A surface Rh atom (bonded to 9 Rh, and to Cl of the adsorbate; level with the adsorbate-free surface's top heavy atom; one of 6 alike) beside reacted WOCl4 (split into Cl2OW (on Rh) and 2 × Cl (on Rh)) on pristine rhodium (111) substrate (areal coverage of 1.01 per square nanometer) was studied in RPBE ΔSCF on r2SCAN+rVV10 geometries (remark: its lab check passed, but had no case like this; other products may be lower), where its BE(Rh 3d5/2) relative to the Fermi edge with single-line experimental calibration equals 306.91 eV and its rhodium 3d5/2 core-electron binding energy shift (ΔCEBE) from the same level in the substrate equals -0.31 eV.